DFT results

CuPS3 (P1) was studied in PBEsol, where its V/N equals 20.4 Å³ per atom.

Within GAM, bcc Ta (biaxial ε∥ = +1%, (111) plane) is found to have a near-Fermi-level density of states (DOS, window half-width ≈ 0.2 eV) of 1.344 states/eV per atom, an average electron speed at the Fermi level of 5.459 10⁵ m/s, an E_strain of 4.345 meV per atom and an average in-plane stress (tensile positive) of 4.035 GPa.

Within PET-MAD-S 1.6 (machine-learned potential), TcPt3O6 (Cmmm) (biaxial ε∥ = -3%, (010) plane) (remark: doubtful: it relaxed to a cell whose proportions differ from the given one's by over 8%) is found to have a V/N of 11.0 Å³ per atom.

Ir3Te4 (R-3m) (biaxial ε∥ = +0.8%, (11-20) plane) was studied in v2-sregTM, where its near-Fermi-level density of states (DOS, window half-width ≈ 0.2 eV) equals 0.928 states/eV per atom.